Simulation summary

- α-quartz silicon dioxide (space group P3221), cadmium incorporated on the silicon sublattice (CdSi), M_tot = 0 μ_B at q = 0, M_tot = 1 μ_B at q = -1: HSE06 (remark: it has rearranged away from the named sites; a lower electronic state was found; one vibration describes it poorly; such values missed their lab check) dimensionless Huang–Rhys coupling constant S for the defect relaxing in charge state 0 from its charge -1 geometry 55, effective phonon energy at charge 0, 0/-1 configuration coordinate 46 meV, dimensionless Huang–Rhys coupling constant S for the defect relaxing in charge state -1 from its charge 0 geometry 190, effective phonon energy at charge -1, 0/-1 configuration coordinate 24 meV
- sublimation Cu2(C9H18N2)2(OtBu)2(s) → Cu2(C9H18N2)2(OtBu)2(g) (C9H18N2 has SMILES CC(C)N1[C-]=[N+](C(C)C)CC1), molecular crystal, SG P21/c, 2 f.u./primitive cell: PBE0-D4//rev-vdW-DF2 (remark: the same calculation in rev-vdW-DF2 missed its lab check on differences between like compounds) static energy of sublimation ΔE_sub, phonons and molecular vibrations excluded 157.2 kJ/mol, Δ_subH at 298 K (approximated by static Δ_subE − 2RT) 152.2 kJ/mol, D4 London dispersion contribution to the sublimation energy (no vibrations) 174.2 kJ/mol
- neutral loss of NH2 on electron ionization of gaseous RhCl2(NH2) (products: RhCl2⁺ + NH2 + 2 e⁻): r2SCAN-D4//ωB97X-D3(BJ) (remark: not checked against measurements; a ground state's spin is unsure) Eth (thermochemical, 0 K) 11.99 eV
- reaction [MoO4]²⁻ + C2H5NO2 ⇌ [MoO3(C2H3NO2)]²⁻ + H2O in aqueous solution, ligand, in any protonation state: acetohydroxamate: PBE0-D3(BJ)/SMD//B3LYP-D4 with 12 explicit outer waters (remark: not checked against measurements, and ωB97M-V/SMD's mean absolute error on binding constants is 1.8 log units) decimal logarithm of the equilibrium constant K at 25 °C -3.8
- a free-standing (101) film of 8 cation layers cut from polar orthorhombic (Pca21) Hf0.5Zr0.5O2, polar axis c, Hf and Zr in alternate planes, in-plane lattice relaxed, with areas as cut, bare, faces named by its polarization as cut: r2SCAN+rVV10 (remark: not checked against measurements; the film left that phase as it relaxed, and what it became depends on the search) average cation Bader charge in cation layer 7 (counted from the positive polar surface) 2.66 e, average cation Bader charge in cation layer 8 (counted from the positive polar surface) 2.58 e
- vacuum-separated HfO2 (100) slab containing 6 cation planes and constructed from the non-centrosymmetric orthorhombic structure (space group Pca2_1), c-axis polarization, 2 H2O added to each side of the slab, in-plane cell area 25 Å²: r2SCAN on r2SCAN+rVV10 geometries (remark: the same calculation in r2SCAN+rVV10 missed its lab check) specific surface energy (mean of both faces, relative to the crystal and free H2O at 0 K) -0.10 J/m2, integral adsorption energy per H2O, starting from the uncovered film (negative for exothermic uptake) -1.421 eV
- reaction CH4* → CH3* + H* on Al/Ni-terminated NiAl(110) precovered with 8.5 CH3 per nm², in-plane cell area 0.94 nm²: optB88-vdW//rev-vdW-DF2 (remark: the same calculation in rev-vdW-DF2 missed its lab check on clean surfaces' barriers; the barrier may be too high, as the path starts above the reactants' lowest state) forward barrier Ea,fwd, referenced to the adsorbed reactant 2.43 eV, reverse Ea relative to isolated adsorbed products 0.82 eV, transition-state energy referenced to the vapor-phase reactant 2.25 eV, ΔΔE_TS (covered − clean, each vs. gas phase) 0.93 eV
- bare anatase TiO2(101), etch step SF4(g) → F (on 1 Ti) + SF3 (on 1 O) (SF4 breaking its S-F bond), 1.16 nm² cell: RPBE//r2SCAN+rVV10 (remark: not checked against measurements) reactant adsorption energy (negative if bound) 0.01 eV, E(product) − E(separated reactants) -0.20 eV